DFT results

Q: What does HSE06-D3(BJ)//r2SCAN+rVV10 give for the reaction O-AlMe2* + H → O-AlMe(CH2)* + H2 (hydrogen abstraction by a radical; following O-H* + AlMe3 → O-AlMe2* + CH4; the grafted Al is bonded to one O and one OH of the surface) on α-cristobalite SiO2(101) with 4.9 single silanols per nm² (1.63 nm² cell) (remark: not checked against measurements)?
A: The activation barrier (from the adsorbed state) is 0.28 eV, the transition-state energy (relative to the separated reactants) is 0.26 eV, the reverse barrier (from the adsorbed products) is 0.44 eV and the overall barrier (largest rise from any state to a later one, desorption included) is 0.28 eV.

Q: What does rev-vdW-DF2//r2SCAN+rVV10 give for the reaction H* + H* → H2(g) (recombinative desorption) with one atom from each of two neighbouring top atoms that aren't dimerised (SiH-H and SiH-H) on H-terminated Si(001)-(2×1) under +1.5% biaxial strain (2.44 nm² simulation cell) (remark: r2SCAN+rVV10 missed its lab check on barriers; a lower path may exist)?
A: The activation barrier is 2.64 eV and the reverse barrier (from the adsorbed products) is 2.47 eV.

Q: What does r2SCAN+rVV10 give for the reaction B(CH3)3(g) → B(CH3)2* + CH3* (dissociative adsorption; B(CH3)2 goes to the C atom and CH3 to the Si atom) at an atom of a step's edge and a top atom bonded to it (bare Si and bare C) on 4H-polytype SiC, (000-1) surface with bilayer steps, remaining dangling bonds terminated by H (2.62 nm² simulation cell) (remark: this method missed its lab check on barriers; no saddle was found; the barrier from the intact adsorbed state is unknown)?
A: The activation barrier (from the start of the path) is 0.00 eV.

Q: What does r2SCAN+rVV10 give for the reaction H* + H* → H2(g) (recombinative desorption) at neighbouring atoms of two dimers in one row (Si-H and Ge-H) on H-covered Si(001)-2×1 (2.36 nm² cell) (remark: this method missed its lab check on barriers)?
A: The activation barrier is 2.01 eV, the reverse barrier (from the adsorbed products) is 0.04 eV and the overall barrier (largest rise from any state to a later one, desorption included) is 2.01 eV.